[HSE06 on r²SCAN geometries] amorphous InGaZnO4 quenched at 270 K/ps, O atom (neighbours Ga at 1.79 Å (which has 4 O), Zn at 1.91 Å (4 O), Zn at 1.92 Å (4 O); 2.41 Å from the defect) at interstitial H (charge 0; as H on metal; nearest metals Zn at 1.8 Å, Zn at 2.0 Å, In at 2.3 Å, Ga at 2.7 Å and Ga at 3.1 Å) (remark: a learned potential made the glass; this form is never the stable one in HSE06): atomic s spin population ρs in the PAW sphere = 0.004 electrons, p component of the local spin magnetization in the PAW sphere = 0.071 electrons